First-principles data

| Crystal | Space group | Case | Method | Result |
|---|---|---|---|---|
| CsAuF₆ (cesium hexafluoroaurate(V)) | R3̄, rhombohedral | under biaxial strain of -3% in the (101̄0) plane, other dimensions fixed | r2SCAN | mean distance to the nearest neighbour 2.048 Å; shortest distance from F to its first shell of neighbours 1.909 Å; longest distance from F to its first shell of neighbours 1.910 Å |
| SrCa2LaNi | P4/mmm | -2.25% biaxial strain in the (100) plane, other dimensions held | r2SCAN | mean distance to the nearest neighbour 2.972 Å; shortest distance from Sr to its first shell of neighbours 3.867 Å; longest distance from Sr to its first shell of neighbours 4.090 Å |
| Ga₃AlN₂P₂ | P3m1, trigonal | keeping the AlGa₃N₂As₂ lattice | r2SCAN | mean distance to the nearest neighbour 2.119 Å; mean distance from the P site to its 4 nearest neighbours 2.329 Å |
| NaMoCl6 | R-3 | +3% uniaxial strain along [0001], other dimensions held | r2SCAN | mean distance to the nearest neighbour 2.403 Å; shortest distance from Cl to its first shell of neighbours 2.339 Å; longest distance from Cl to its first shell of neighbours 2.339 Å |
| GaTaY | P4/nmm, tetragonal | keeping the ScTaGa lattice | r2SCAN | mean distance to the nearest neighbour 2.784 Å; mean distance from the Y site to its 9 nearest neighbours 3.057 Å |
| GaAuTe₂ | I4̄2d, tetragonal | keeping the AgGaTe₂ lattice | r2SCAN | mean distance to the nearest neighbour 2.694 Å; mean distance from the Au site to its 4 nearest neighbours 2.753 Å |
| SnSi₃ | Cm, monoclinic | keeping the GeSi₃ lattice | r2SCAN | mean distance to the nearest neighbour 2.322 Å; mean distance from the Sn site to its 4 nearest neighbours 2.481 Å |
| CaS₃ (calcium trisulfide) | Aea2, orthorhombic | keeping the SrS₃ lattice | r2SCAN | mean distance to the nearest neighbour 2.297 Å; mean distance from the Ca site to its 9 nearest neighbours 3.164 Å |
| Zn₂Pb₂CdSe₅ | R3m, rhombohedral | keeping the CdHg₂Zn₂Se₅ lattice | r2SCAN | mean distance to the nearest neighbour 2.518 Å; mean distance from the Pb site to its 4 nearest neighbours 2.814 Å |
| In3AlSb2As2 | R3m | +2.4% biaxial strain in the (0001) plane, other dimensions held | r2SCAN | mean distance to the nearest neighbour 2.679 Å; shortest distance from Sb to its first shell of neighbours 2.805 Å; longest distance from Sb to its first shell of neighbours 2.855 Å |
| AgInSe₂ (AISe) | R3̄m, rhombohedral | +1.5% strain along the [11̄00] axis, no transverse cell relaxation | r2SCAN | mean distance to the nearest neighbour 2.805 Å; shortest distance from Se to its first shell of neighbours 2.780 Å; longest distance from Se to its first shell of neighbours 2.887 Å |
| SrPbTeO6 | P312 | +3% shear strain between [0001] and [11-20] | r2SCAN | mean distance to the nearest neighbour 2.030 Å; shortest distance from Sr to its first shell of neighbours 2.523 Å; longest distance from Sr to its first shell of neighbours 2.609 Å |